Simulation summary

ScRuPdZn (Pmmm) by DFT-r2SCAN (remark: metallic, and in good metals electrons carry most of the heat) -> bulk over shear modulus 2.30, longitudinal sound speed 5.32 km/s, transverse sound speed 2.79 km/s, mean sound speed 3.12 km/s, Debye temperature 377 K, minimum lattice thermal conductivity 1.0 W/(m K)